Computed values

When Cs1 O6 Ta1 W1 (Imma) is calculated with DFT (r2SCAN), the hole mass (along b) is 1.4 m_e, the hole mass (along c) is 2.8 m_e and the hole mass (along a) is 5.1 m_e.
We ran DFT (r2SCAN) on As1 C2 Nb4 Sn1 (P-6m2) and found that its calculated band gap with spin-orbit coupling is 0.00 eV.